Calculated properties

Crystal, Symmetry, System, Theory, Adsorption energy of whole H2O in r2SCAN [eV]
Li12Ag6In, "R-3, No. 148", (0001) face, r2SCAN, -0.82